{"formula": "CoTiB2", "sg": "P21/c", "xc": "GGA-PBEsol", "volume [A^3/atom]": 8.9}
{"formula": "NiLa4O8", "sg": "Cmmm", "case": "+4.5% shear strain between [010] and [001]", "xc": "PET-OMAD-S (machine-learned potential)", "E_strain [meV atom⁻¹]": 1.413, "shear stress σs [GPa]": 1.928}
{"formula": "Cu2AgRu3", "sg": "P3m1", "xc": "MACE-MPA-0 (machine-learned potential)", "softest optical mode frequency at q = 0 (negative if unstable) [cm-1]": 47.79}
{"formula": "TaRbCs2OF5", "sg": "I4mm", "xc": "r²SCAN", "remark": "doubtful: a missing or small moment may come from starting with too little spin, or none", "ΔEf [eV/atom]": -3.01}
{"formula": "As4Te3", "sg": "R-3m", "case": "+1.6% biaxial strain in the (0001) plane", "xc": "HSE", "theoretical VBM–CBM gap [eV]": 0.00}
{"formula": "Hf2AgCuK2Te6", "sg": "Amm2", "xc": "GGA-PBEsol", "ΔEf [eV/atom]": -0.73}
{"formula": "V2AlN", "sg": "P63/mmc", "case": "on the lattice of Ti2AlN", "xc": "HSEsol", "theoretical VBM–CBM gap [eV]": 0.00}
{"formula": "Cd2SeTe", "sg": "P3m1", "case": "+1% biaxial strain in the (11-20) plane", "xc": "r²SCAN", "E_strain [meV atom⁻¹]": 1.101, "mean in-plane stress σ∥ (positive = tensile) [GPa]": 0.660}